Calculated properties

## amorphous In-Ga oxide (In:Ga = 2:1), In atom (bonded to 4 O and 1 H; to 5 O without the defect; 1.92 Å from the defect) at interstitial H (charge -1; as H on metal; nearest metals In at 1.9 Å, In at 1.9 Å, In at 2.8 Å, In at 3.0 Å and In at 3.3 Å)
HSE06 on r²SCAN geometries results
remark: such values missed their lab check, which had only other elements; a learned potential made the glass; usually not the lowest form at this charge; includes a lasting rearrangement of the glass
quadrupole coupling C_Q of ¹¹⁵In: -152 MHz

## α-cristobalite SiO2(101) with 4.9 single Si-OH groups per nm², reaction O-SiCl3* + H2O + H2O → O-SiCl2(OH)* + HCl + H2O (co-reactant's ligand exchange; following O-H* + SiCl4 → O-SiCl3* + HCl; the grafted Si is bonded to one O of the surface), 1.63 nm² cell
HSE06-D3(BJ)//r²SCAN+rVV10 results
remark: r2SCAN+rVV10 missed its lab check on barriers; a higher saddle may lie on the way
activation barrier (from the adsorbed state): 0.67 eV
transition-state energy (relative to the separated reactants): -0.80 eV
reverse barrier (from an intermediate): 0.49 eV
overall barrier (largest rise from any state to a later one, desorption included): 1.41 eV

## the reaction SiH2Cl* → SiH2* + Cl* on Ni(111)
RPBE//rev-vdW-DF2 results
remark: not checked against measurements
reaction energy (each species adsorbed separately): -0.02 eV

## Al0.75Sc0.25N in the flat-layer P6_3/mmc-type hexagonal structure (planarity imposed), 8.33% of cation sites occupied by Ga, clamped to the wurtzite phase's (0001) plane at +1% biaxial strain, one quasi-random Al32Sc12Ga4N48 cell
DFT (PBEsol) results
remark: not checked against measurements
energy relative to the wurtzite film: 203.0 meV per formula unit

## freestanding HfO2 membrane with (100) faces and 2 cation layers, derived from the polar oIII polymorph (Pca2_1), polar axis c, with 2 × (O replaced by 2 F) on each face per 25 Å² cell
r²SCAN+rVV10 results
remark: not checked against measurements
effective coordination number in cation layer 1 (counted from the surface, mean of both faces): 6.6

## amorphous In-Ga-Zn-O (In:Ga:Zn = 4:1:1), O atom (of a hydroxyl; neighbours In at 2.13 Å (which has 5 O), In at 2.37 Å (5 O), In at 2.45 Å (6 O); H at 0.980 Å; 0.98 Å from the defect) at interstitial H (charge -1; as a hydroxyl; nearest metals In at 2.4 Å, Zn at 2.5 Å, In at 2.5 Å, In at 2.8 Å and In at 2.9 Å)
HSE06 on r²SCAN geometries results
remark: such values missed their lab check; a learned potential made the glass; metals trap two of the electrons, and in HSE06 such forms are almost never as stable as charge +1; includes a lasting rearrangement of the glass
quadrupole coupling C_Q of ¹⁷O: -5.25 MHz
field-gradient asymmetry η: 0.70

## reaction 3 Rh(acac)(CO)2(g) + 8 SiH2I2(g) → Rh3Si4(s) + 4 SiI4(g) + 3 CH3CCH(g) + 3 CH2CO(g) + 6 CO(g) + 13/2 H2(g) + 3 H2O(g), acac: acetylacetonate
RPBE//rev-vdW-DF2 results
remark: this method missed its lab check, putting depositions too far uphill
electronic reaction energy: 7.56 eV
reaction free energy with each gas at 1 bar (200 °C): -2.64 eV
reaction free energy with each gas at 1 bar (300 °C): -4.56 eV
reaction free energy with each gas at 1 bar (400 °C): -6.47 eV

## corundum (aluminum(III) oxide), C-for-Al substitution, charge +3, C1 but nearly C3 symmetry, local vibrational mode: the highest of 3
r2SCAN meta-GGA results
remark: its lab check passed, but had no case like this
isotope shift of the harmonic wavenumber (¹³C in place of ¹²C at the defect's C): -40.9 cm-1

## amorphous SiBCN with 8% H (modelled as Si28B24N54C8H10), one CO molecule
rev-vdW-DF2 on r²SCAN+rVV10 geometries results
remark: not checked against measurements; the glass is a bond-switching model; for the intact gas, which may also react with the glass; may be too low, as a cell with no path isn't counted
barrier to permeation (highest point of the easiest path through the glass, relative to the free gas, median over 4 cells): 1.06 eV

## amorphous gallium zinc oxide with an atomic Ga:Zn ratio of 1:1, Zn atom (bonded to 3 O; to 4 O without the defect; 2.84 Å from the defect) at interstitial H (charge -1; as a hydroxyl; nearest metals Ga at 2.5 Å, Ga at 2.5 Å, Zn at 2.5 Å, Zn at 2.6 Å and Zn at 2.8 Å)
LAK on r²SCAN geometries results
remark: such values missed their lab check; a learned potential made the glass; metals trap two of the electrons, and in HSE06 such forms are almost never as stable as charge +1
quadrupole coupling C_Q of ⁶⁷Zn: 33.9 MHz

## orthorhombic rhodium monosilicide, (010) top surface, current in that plane and perpendicular to [100], single crystal with fully diffuse surfaces
r²SCAN + a Boltzmann size-effect model results
remark: not checked against measurements; its bulk resistivity comes from a calculation that missed its lab check
square-wire resistivity at 295 K (5 nm wide): 119 μΩ cm
square-wire resistivity at 295 K (10 nm wide): 93.2 μΩ cm
square-wire resistivity at 295 K (20 nm wide): 80.4 μΩ cm

## aqueous conversion of [Sc(NO3)(H2O)5]²⁺ (pentagonal bipyramidal, singlet, ligand bound by 2 O) to [Sc(NO3)(H2O)7]²⁺ (square antiprismatic, singlet, ligand bound by 1 O), balanced by liquid water; ligand, in any protonation state: nitrate
LC-ωPBE-D3(BJ)/SMD//B3LYP-D4 with no outer waters results
remark: not checked against measurements
standard Gibbs energy change at 25 °C: 41.5 kJ/mol

## missing oxygen atom in an amorphous InGaZnO4 network quenched at 270 K/ps, 168-atom sample no. 1, Fermi level at the conduction band minimum, against ½O2
HISS results
remark: a learned potential made the glass; not checked against measurements; corrected for the glass's own relaxation
formation energy at the most stable site (charge +2): 3.18 eV

## gaseous InBrI, name: bromoiodoindium
B2GP-PLYP-D3(BJ)//ωB97X-D3(BJ) results
remark: not checked against measurements
vertical ionization energy: 8.32 eV
adiabatic ionization energy: 7.56 eV
adiabatic electron affinity: 3.29 eV

## the aqueous conversion of [Mn(HO2)3(H2O)3]⁻ (octahedral, sextet, ligand bound by 2 O and 1 OH, protonated at O ×2 and coordinated O) to [Mn(HO2)3(H2O)2]⁻ (trigonal bipyramidal, sextet, ligand bound by 3 O, protonated at O ×3), balanced by liquid water; ligand, in any protonation state: peroxide
ωB97M-V/SMD//B3LYP-D4 with 12 explicit outer waters and a learned potential's vibrations results
remark: not checked against measurements; unsure by about 10 kJ/mol
standard Gibbs energy change at 25 °C: 4.0 kJ/mol

## pristine NiSi(010) in the Pnma setting with b as the smallest lattice parameter, intact adsorbed SnCl4, coverage 0.89 per nm²
r²SCAN on r²SCAN+rVV10 geometries results
remark: the thin slab distorts; the surface is metastable, as it has a lower form; partly dissociated, with a bond stretched by over 18%; at best metastable, as a reacted form is lower
work function with the adsorbate: 5.19 eV

## cubic LiCu2Ge in Fm-3m, #225, (001) top surface, current along [110], single crystal with fully diffuse surfaces
r²SCAN + a Boltzmann size-effect model results
remark: not checked against measurements; its bulk resistivity comes from a calculation that missed its lab check
square-wire resistivity at 295 K (5 nm wide): 26.3 μΩ cm
square-wire resistivity at 295 K (10 nm wide): 16.6 μΩ cm
square-wire resistivity at 295 K (20 nm wide): 11.6 μΩ cm

## N2H4* + F* → NH2NH* + HF* on W(110)
non-spin-polarized r²SCAN+rVV10//rev-vdW-DF2 results
remark: the same calculation in rev-vdW-DF2 missed its lab check; these minima needn't be the lowest
forward barrier from the local minimum just before the transition state: 1.098 eV
reverse barrier from the local minimum just after the transition state: 0.705 eV

## a Si dangling bond (backed by one Ge, one O and one Si) with added O near the interface of HfO2/SiO2 on Si0.75Ge0.25(001) strained to Si, 0.6 Å into the Si0.75Ge0.25 from interface 1, the upper (001) face of Si0.75Ge0.25 against SiO2
HISS results
remark: one site in one model; one charge is only metastable; a lower structure may be missing; the passivant also bonds to other atoms; the defect moves or rebonds away from this site; the same calculation in HSE06 missed its lab check
transition level above valence band of Si0.75Ge0.25 (+1/0): 1.33 eV

## Br atom transfer from adsorbed WBr5 to the Si-terminated (112) surface of tetragonal WSi2, leaving WBr4*
optB88-vdW//rev-vdW-DF2 results
remark: the same calculation in rev-vdW-DF2 missed its lab check; the barrier may be too low, as DFT didn't follow the whole path
activation barrier from the adsorbed reactant: 0.09 eV
energy of the transition state relative to the gas-phase reactant: -3.29 eV

## polar orthorhombic (Pca21) Hf0.5Zr0.5O2 with Y on 6.25% of the cation sites and compensating vacancies on 1.56% of the O sites, (001) film at -1% biaxial strain, one quasi-random Hf15Zr15Y2O63 cell
r2SCAN meta-GGA results
remark: not checked against measurements
lattice constant a: 5.225 Å
lattice constant b: 5.016 Å
lattice constant c: 5.139 Å

## splitting of SiH3OC(CH3)(CHC(CH3)(O))* on Mo(111) into co-product adsorbates acetylacetonate (acac*) and SiH3*, acac: acetylacetonate
harmonic transition-state theory on RPBE//rev-vdW-DF2 results
remark: it probably has a faster way to split; only an estimate, as no saddle converged
log10 of the backward rate constant in s⁻¹ (300 °C, per site at unit coverages): -2.1
log10 of the reaction probability per collision from the gas (300 °C): 0.0

## monoclinic B4C (tetraboron carbide) in Cm, #8, interstitial Ti
r²SCAN with HSE06 band edges results
remark: a lower state may be missing; less sure for a partly filled d or f shell; an unsure finite-size correction; a charge may not be stable; the host's gap may be too narrow
transition level above valence band (+3/+2): 0.34 eV
transition level below conduction band (+3/+2): 3.45 eV

## interstitial Na atom in low-density a-SiO2, charge +1, mean over cells
r2SCAN meta-GGA results
remark: the glass is a bond-switching model
Bader charge of Na (at the start of migration): 0.93 e
net spin moment (at the start of migration): 0 μB
distance from Na to its nearest atom (at the start of migration): 2.38 Å
strain energy of the glass (at the start of migration): 0.37 eV